Simulation summary

Formula, System, Theory, Remark, "Adsorption energy of the intact molecule, negative when bound [eV]"
amorphous Al2O3 film surface with an areal OH density of 7.2/nm², "Mo(CO)6 adsorbed on a full inhibitor layer of bis(dimethylamino)dimethylsilane (bound by SiMe2(NMe2)2 + H* → SiC4H12N* + C2H7N; 1.8 per nm²), less one molecule per cell,, surface cell area 1.11 nm²", rev-vdW-DF2//r2SCAN+rVV10, not checked against measurements; one patch of a glass that a learned potential made; the slab has a lower form, -0.63
amorphous Si3N4 with 4.3 NH2 and 4.3 NH per nm², "GeCl4 adsorbed, 1.16 nm² cell", ωB97M-V//r2SCAN+rVV10, not checked against measurements; includes a surface proton's move; one patch of a glass that a learned potential made; the slab has a lower form, -1.13
"SiOCH model surface of methylated a-SiO2 (2.8 Si-CH3/nm², 1.4 OH/nm²)", "NH3 adsorbed on a full inhibitor layer of (dimethylamino)trimethylsilane (bound by SiMe3(NMe2) + H* → SiC3H9* + C2H7N; 0.7 per nm²), surface cell area 1.45 nm²", optB88-vdW//r2SCAN+rVV10, r2SCAN+rVV10 missed its lab check on layers' densities and losses; one patch of a glass that a learned potential made; the slab may have a lower form, -0.43
clean (110) surface of tungsten, "H2O adsorbed on a full inhibitor layer of methoxytrimethylsilane (bound by SiMe3(OMe) → SiC4H11O* + ½ H2; 2.7 per nm²), surface cell area 1.48 nm²", r2SCAN+rVV10, this method missed its lab check on layers' densities and losses; some of the layer's molecules broke further as it was packed, -0.50
clean (0001) surface of ruthenium, "(1,3-cyclohexadiene)(p-cymene)ruthenium adsorbed on a full inhibitor layer of aniline (bound by aniline → C6H6N* + ½ H2; 1.9 per nm²), surface cell area 1.57 nm²", r2SCAN+rVV10, not checked against measurements, -1.20